Computed values

Li<sub>3</sub>InN<sub>2</sub> (space group Ia-3), ion: Li, by: vacancy, directions: 3 / a search for hops corrected in HSE06 (with a learned potential, which alone relaxed some or all structures) / Li vacancy migration barrier for 3D diffusion (HSE06) 0.10 eV
Li<sub>20</sub>Al<sub>4</sub>H<sub>7</sub>F<sub>25</sub> (space group R3) / a search for hops corrected in HSE06 (with a learned potential, which alone relaxed some or all structures) / Li vacancy migration barrier for 3D diffusion (HSE06) 0.22 eV